First-principles data

Within r2SCAN meta-GGA, Ga6Ir5Rh (space group Cmmm, No. 65) is found to have a real permittivity ε′ at 633 nm of 3.0 and an imaginary part of the relative permittivity at 633 nm of 17.

NbInCa2O6 (space group P21/c, No. 14) was studied in r2SCAN meta-GGA, where its nearest-neighbour Nb–O distance equals 1.98 Å, its nearest-neighbour In–O distance equals 2.15 Å and its nearest-neighbour Ca–O distance equals 2.32 Å.

BiTi2Hf (space group P4/mmm, No. 123) was studied in r2SCAN meta-GGA, where its reflectance at a wavelength of 450 nm equals 49 %, its reflectance at a wavelength of 550 nm equals 52 %, its reflectance at a wavelength of 633 nm equals 55 % and its reflectance at a wavelength of 650 nm equals 55 %.

LuCl3 (space group C2/m, No. 12) was studied in HSE06 hybrid DFT, where its calculated direct gap E_g^dir equals 6.26 eV and its calculated E_g (with SOC) equals 6.13 eV.

Within r2SCAN meta-GGA, Y2CaAs2 (space group P4/mbm, No. 127) is found to have a CIELAB lightness of 68, an a* coordinate in CIELAB color space of -2, a CIE 1976 b* coordinate of 8 and a chroma C* of 8.

Fe6NiGe (space group C2/m) was studied in r2SCAN meta-GGA, where its density of electronic states at ε_F equals 0.74 per eV per atom.

Within r2SCAN meta-GGA, ZnNi2La (space group Pmmn, No. 59) is found to have a La 5d orbital occupancy per atom of 2.5, a band center ε_5d − E_F of occupied La states of -2.32 eV, a La 4f orbital occupancy per atom of 0.2, a band center ε_4f − E_F of occupied La states of -1.71 eV, a Ni 3d orbital occupancy per atom of 9.0 and a band center ε_3d − E_F of occupied Ni states of -1.74 eV.

ScGdSb (space group P4/nmm, No. 129) was studied in r²SCAN+rVV10, where its bulk modulus B equals 73 GPa.

Within r2SCAN meta-GGA, Ni2KS2 (space group I4/mmm, No. 139) is found to have an imaginary part of the dielectric constant due to interband transitions at 0.5 eV of 5.2, an imaginary part of the dielectric constant due to interband transitions at 0.75 eV of 7.0, an imaginary part of the dielectric constant due to interband transitions at 1 eV of 5.2, an imaginary part of the dielectric constant due to interband transitions at 1.25 eV of 4.2, an imaginary part of the dielectric constant due to interband transitions at 1.5 eV of 6.2 and an imaginary part of the dielectric constant due to interband transitions at 2 eV of 5.2.

Within HSE06 hybrid DFT, LiSrLaF6 (space group P3) is found to have a calculated bandgap energy of 9.73 eV.

AlIrNiTa (space group F-43m, No. 216) was studied in r2SCAN meta-GGA, where its Ta 5d partial density of states at the Fermi level per eV per Ta atom equals 0.68, its Ni 3d partial density of states at the Fermi level per eV per Ni atom equals 1.10, its Ir 5d partial density of states at the Fermi level per eV per Ir atom equals 0.35 and its Al 3p partial density of states at the Fermi level per eV per Al atom equals 0.21.

Within r²SCAN+rVV10, NdPrO2Br2 (space group P4mm, No. 99) is found to have a conduction-band effective mass of 0.50 m_0.